Calculated properties

Compound; Symmetry; Method; Result
tetragonal W8Mn; I4/mmm; DFT-r2SCAN; site-resolved magnetic moment (Mn) 2.94 μ_B
K2AgUCl8; P2/m; r2SCAN+U; site-resolved magnetic moment (U) 1.12 μ_B